Simulation summary

formula	space group	theory	remark	highest phonon wavenumber at q = 0 (without LO–TO splitting) [cm^-1]
tetragonal sodium azide (NaN₃)	I4/mcm, #140	r2SCAN	without LO-TO splitting	2149